DFT results

In5Ga3 [Fmmm, orthorhombic]
functional: r²SCAN+D3(BJ)
remark: doubtful: the cell and its end members may not have kept one structure
ΔH_mix from the I4/mmm end members In and Ga: 42.94 meV atom⁻¹